First-principles data

PBEsol run on Pd2CuAl3 (No. 164) finished: density of states N(E) averaged over approximately EF ± 0.2 eV = 0.212 states/eV per atom, Drude ħω_p (rms average over x, y and z) = 6.753 eV, ħω_p,ab = 7.202 eV, c-axis Drude plasma frequency = 5.752 eV, ρ × λ (directional average) = 11.72 10⁻¹⁶ Ω m², in-plane ρλ product = 10.33 10⁻¹⁶ Ω m²
HSE06+D3(BJ) run on Zr3SeTe5 (No. 156), +1.6% biaxial strain parallel to (0001), zero out-of-plane strain finished: density of states N(E) averaged over approximately EF ± 0.2 eV = 0.165 states/eV per atom, strain energy = 4.705 meV atom⁻¹, half-trace of the in-plane stress tensor (compression negative) = 1.704 GPa
optB88-vdW run on Lu2InS (No. 166) finished: density of states N(E) averaged over approximately EF ± 0.2 eV = 0.424 states/eV per atom, average vF = 5.246 10⁵ m/s
r2SCAN run on Co2NiAl2 (R3m) finished: density of states N(E) averaged over approximately EF ± 0.2 eV = 0.797 states/eV per atom, spin polarization ratio near the Fermi energy = -55.69 %, highest spin moment of any atom = 1.538 μB
r2SCAN run on In3BN2P2 (No. 115), (001)-plane biaxial strain: -0.75% finished: density of states N(E) averaged over approximately EF ± 0.2 eV = 0.104 states/eV per atom, strain energy = 0.994 meV atom⁻¹, half-trace of the in-plane stress tensor (compression negative) = -1.216 GPa
HSE06 run on Cu2In (Cmcm), +1% biaxial strain in the (001) plane finished: density of states N(E) averaged over approximately EF ± 0.2 eV = 0.226 states/eV per atom, strain energy = 0.797 meV atom⁻¹, half-trace of the in-plane stress tensor (compression negative) = 0.866 GPa
HSE06 run on ReFeB2 (No. 38) finished: density of states N(E) averaged over approximately EF ± 0.2 eV = 0.332 states/eV per atom, spin polarization ratio near the Fermi energy = -11.65 %, highest spin moment of any atom = 2.938 μB
r²SCAN+D3(BJ) run on Sn2S2SeTe (No. 156), uniaxial strain ∥ [1-100]: -0.5% finished: density of states N(E) averaged over approximately EF ± 0.2 eV = 0.186 states/eV per atom, strain energy = 0.129 meV atom⁻¹, axial stress under uniaxial loading (tensile positive) = -0.398 GPa
BEEF-vdW run on TiIrCu (Cmcm) finished: density of states N(E) averaged over approximately EF ± 0.2 eV = 0.442 states/eV per atom
HSEsol+SOC run on CaIn4Bi2 (No. 12) finished: density of states N(E) averaged over approximately EF ± 0.2 eV = 0.439 states/eV per atom
HSE06 run on MgCuIn (F-43m) finished: density of states N(E) averaged over approximately EF ± 0.2 eV = 0.352 states/eV per atom, average vF = 12.33 10⁵ m/s, Voigt–Reuss–Hill shear modulus = 23.45 GPa, modulus of elasticity (Hill average) = 61.99 GPa, C11 = 94.11 GPa, C12 = 40.01 GPa
PBEsol run on V3B4 (Immm), +2% uniaxial strain along [100] finished: density of states N(E) averaged over approximately EF ± 0.2 eV = 0.403 states/eV per atom, strain energy = 6.124 meV atom⁻¹, axial stress under uniaxial loading (tensile positive) = 11.67 GPa